## orthorhombic Co4Y3Ge4 (Immm, no. 71)
DFT-r2SCAN results
density of states at the Fermi energy: 0.61 per eV per atom

## orthorhombic NiZr2Hf (Cmcm, no. 63)
DFT-r2SCAN results
density of states at the Fermi energy: 1.09 per eV per atom